{"formula": "ordered Sn0.125Ge0.75Si0.125", "sg": "Cm, No. 8", "case": "neutral germanium vacancy defect (site 5 of 12), supercell of 32 atoms", "xc": "DFT-r2SCAN", "D(E) averaged from about 0.4 eV below to about 0.4 eV above E_F [states/eV per atom]": 0.127}
{"formula": "MoS3TaTe", "sg": "Pm, No. 6", "case": "sulfur-site arsenic (site 1 of 6), 1 of 12 replaced", "xc": "HSE06+D3(BJ)", "D(E) averaged from about 0.4 eV below to about 0.4 eV above E_F [states/eV per atom]": 0.345}
{"formula": "Hf3TiBi4", "sg": "Pmmn", "xc": "r2SCAN+SOC", "D(E) averaged from about 0.4 eV below to about 0.4 eV above E_F [states/eV per atom]": 0.704}
{"formula": "Rh3Ti4", "sg": "R-3, No. 148", "case": "neutral carbon at an interstitial site, supercell of 28 atoms", "xc": "DFT-PBEsol", "D(E) averaged from about 0.4 eV below to about 0.4 eV above E_F [states/eV per atom]": 0.964}